Simulation summary

With PBEsol at r2SCAN's lattice, we obtain for the (Hᵢ + Cd_Ga) complex in hexagonal GaN (defect charge 0, Cs point symmetry) a bond length H-N (at the defect) of 1.044 Å and a distance H···N (to the nearest acceptor that the defect's H faces) of 2.178 Å.